[rev-vdW-DF2] dissociation of adsorbed N2H4 into adsorbed NH2NH and H on Mo(110) with 1.1 preadsorbed ethylbenzene molecules per nm², 1.75 nm² cell, PhEt: ethylbenzene: TS N···H distance (bond cleavage) = 1.30 angstrom, abs(ν_imag) at the TS, rigid slab = 1206 cm⁻¹, q_ads(TS), net Bader charge = -0.34 e, E_ZPE(TS) − E_ZPE(IS) = -0.17 eV
[rev-vdW-DF2] reaction NH3* + O* → NH2* + OH* on Ru(0001) precovered with 5.9 O per nm², 1.02 nm² cell: TS N···H distance (bond cleavage) = 2.28 angstrom, forming H-O bond distance at the TS = 0.99 angstrom, abs(ν_imag) at the TS, rigid slab = 129 cm⁻¹, q_ads(TS), net Bader charge = -0.70 e, E_ZPE(TS) − E_ZPE(IS) = -0.10 eV
[rev-vdW-DF2] surface reaction Ta(NH3)I5(a) → Ta(NH2)I5(a) + H(a) on the N termination of ε-TaN(10-11) (remark: further bonds break past the saddle): TS N···H distance (bond cleavage) = 1.33 angstrom, abs(ν_imag) at the TS, rigid slab = 1188 cm⁻¹, q_ads(TS), net Bader charge = -0.74 e, E_ZPE(TS) − E_ZPE(IS) = -0.16 eV
[rev-vdW-DF2] NH3* → NH2* + H* on Ir(111) already carrying 5.8 × 10¹⁴ NH/cm², 1.03 nm² cell: TS N···H distance (bond cleavage) = 1.64 angstrom, abs(ν_imag) at the TS, rigid slab = 527 cm⁻¹, q_ads(TS), net Bader charge = -0.17 e, E_ZPE(TS) − E_ZPE(IS) = -0.21 eV
[rev-vdW-DF2] the reaction NH3* + O* → NH2* + OH* on Si-terminated IrSi(011) (axes b < a < c) (remark: the saddle is mainly another motion than the bond's breaking): TS N···H distance (bond cleavage) = 1.09 angstrom, forming H-O bond distance at the TS = 1.61 angstrom, abs(ν_imag) at the TS, rigid slab = 88 cm⁻¹, q_ads(TS), net Bader charge = -1.35 e
[rev-vdW-DF2] surface reaction Mo(NH)F6(ads) → Mo(HF)NF5(ads) on Mo/N-terminated β-Mo2N(001) (remark: a reactant or product has no intact minimum; further bonds break past the saddle): TS N···H distance (bond cleavage) = 1.23 angstrom, forming F-H bond distance at the TS = 1.21 angstrom, abs(ν_imag) at the TS, rigid slab = 973 cm⁻¹, q_ads(TS), net Bader charge = -1.75 e, E_ZPE(TS) − E_ZPE(IS) = -0.12 eV
[rev-vdW-DF2] H atom transfer from adsorbed HN(CH3)2 to the Si-terminated (112) surface of tetragonal MoSi2, leaving N(CH3)2*: TS N···H distance (bond cleavage) = 1.53 angstrom, abs(ν_imag) at the TS, rigid slab = 1054 cm⁻¹, q_ads(TS), net Bader charge = -0.64 e, E_ZPE(TS) − E_ZPE(IS) = -0.23 eV
[rev-vdW-DF2] CHNH2* → CHNH* + H* on the Al-terminated Al3Ti(110) surface: TS N···H distance (bond cleavage) = 1.23 angstrom, abs(ν_imag) at the TS, rigid slab = 657 cm⁻¹, q_ads(TS), net Bader charge = -1.58 e, E_ZPE(TS) − E_ZPE(IS) = -0.16 eV